Calculated properties

Formula	Space group	Case	Theory	Remark	Result
cubic FeCo₂Pb	Fm3̄m	-	PBEsol+DMFT	-	maximum dynamically screened moment of a d shell in the paramagnetic state 2.680 μB; max. instantaneous d moment 2.832 μB
LuInSe2	R-3m	-	r2SCAN meta-GGA	-	volume 28 Å^3/atom
rhombohedral Pb₅Sn₃	R3m	-	DFT (PBEsol)	-	density of electronic states g(E) within roughly 0.2 eV on either side of the Fermi level 0.208 states/eV per atom; G_VRH 13.73 GPa; polycrystalline Young's modulus (Hill) 36.21 GPa; C11 55.22 GPa; C12 24.29 GPa; C13 20.25 GPa
monoclinic In₃BAsSb₃	Pm	-	DFT (PBEsol)	-	computed band gap 0.0 eV
NaAg4Br5	I4/mmm	-	optB88-vdW	-	computed band gap 0.8 eV
fluorite-type NiSi₂	-	+6.75% shear strain between [110] and [001]	r2SCAN meta-GGA	-	density of electronic states g(E) within roughly 0.2 eV on either side of the Fermi level 0.292 states/eV per atom; mean Fermi speed 6.197 10⁵ m/s; energy difference ΔE with respect to the unstrained lattice 17.79 meV/atom; shearing stress 5.891 GPa
rhombohedral KSnP	R3m	-	DD-RSH-CAM	-	computed smallest direct gap 1.515 eV
rhombohedral AgGeP	R3m	on the lattice of AuGeP	r2SCAN meta-GGA	-	average nearest-neighbour interatomic distance 2.336 Å; average distance from the Ag site to its 2 nearest neighbors 2.385 Å
triclinic AlPOTeSe₂	P1	-	DFT-LDA	-	⟨ε∞⟩ 6.305; static refractive index n(0) averaged over directions 2.511
monoclinic Sc₄Se₄TeS	C2/m	-	WC	doubtful: it includes the strain energy of another functional's geometry	mixing enthalpy with respect to Immm Sc₂Se₂Te and Immm Sc₂Se₂S 25.99 meV/atom
rhombohedral ZnAlPSe	R3m	+0.8% biaxial strain in the (0001) plane	DFT (PBEsol)	-	energy difference ΔE with respect to the unstrained lattice 1.108 meV/atom; average in-plane stress (σxx + σyy)/2 (tensile > 0) 1.248 GPa
cubic PdAg	Fd3̄m	-	HSE06 hybrid DFT	-	computed band gap 0.0 eV